Calculated properties

HISS predicts that an O vacancy with added H near the interface of SiO2 on 4H-SiC(11-20) (0.6 angstroms inside the SiO2 (amorphous) from interface 1) (remark: one site in one model; the passivant doesn't stay bonded at the defect; the same calculation in HSE06 missed its lab check) has a trap energy E_T − E_V for the +1/-1 transition, with E_V of 4H-SiC of 2.04 eV.

CCSD(T)//PBE0-D3(BJ) gives the gas-phase reaction GaH2(OiPr) → GaH3 + Me2CO (remark: not checked against measurements) a 298 K reaction enthalpy of 120.2 kJ mol⁻¹.

HSE06-D3(BJ)//r²SCAN+rVV10 with a ωB97M-V cluster correction gives the reaction O-H* + SiH2(NEt2)2 → O-SiH(NEt2)2* + H2 (first ligand exchange) on (101) surface of α-cristobalite SiO2 with 4.9 Q³ silanols per nm² (cell area 1.63 nm²) (remark: r2SCAN+rVV10 missed its lab check on barriers) a barrier height ΔE‡ referenced to the adsorbed reactant state of 1.54 eV, an E_TS relative to the separated reactants of 0.46 eV, a reverse barrier from the adsorbed products of 2.38 eV and an overall energy barrier including desorption (largest rise from any state to a subsequent one) of 1.54 eV.

r²SCAN predicts that monolayer Ga2S3 in the α-In2Se3 structure (at +2% biaxial strain, in a form that is polar, but stacked as AbBaC, on the polar form's lattice) (remark: not checked against measurements) has an energy measured from that of the polar configuration of 3.57 meV per 5-atom cell.

r²SCAN+rVV10 predicts that a C atom (bonded to 3 H and N; one of 3 alike) of gaseous (tert-butylimido)tris(ethylmethylamido)tantalum (Ta(NtBu)(NEtMe)3) (isolated-molecule calculation) has a distance from C to its nearest bonded H neighbour of 1.09 angstrom, a max. C-H bond distance of 1.10 angstrom and a d(C–N) of 1.45 angstrom.

r²SCAN+rVV10 gives B4 Al0.67Sc0.33N with 2.08% cation deficiency and 2.08% nitrogen deficiency in the form of charge-compensating vacancies (stress-free, Al31Sc16N47 SQS supercell, one configuration) an average Bader charge of Al of 2.49 e, an average Bader charge of Sc of 1.89 e and an average Bader charge of N of -2.29 e.

r²SCAN with a full core hole predicts that an O atom (neighbours Zn at 1.93 Å (which has 4 O), Zn at 1.98 Å (5 O), Ga at 2.07 Å (6 O), In at 2.11 Å (6 O)) in InGaZnO4 (amorphous, quench rate = 270 K/ps) (undefected host, quenched structure no. 1, broadening width 1 eV, energies corrected to reproduce the experimental peak in ZnO) (remark: not checked against measurements; a learned potential made the glass) has an oxygen K-edge photoabsorption cross section at peak 1 of 3 of 1.25 Mb, an O K-edge absorption cross section at the 2nd of 3 peaks of 0.67 Mb and an O K-edge XAS peak height (absolute cross section, 3rd of 3 peaks) of 0.65 Mb.

r²SCAN gives the V_N–P_Si center in beta-silicon nitride (defect charge +2, N site with CN = 3, host d(N–Si) = 1.73–1.74 Å) (remark: the vacancy's electrons may be shared out unevenly) a Bader charge of one N atom 5.1 Å from the defect center of -2.34 e.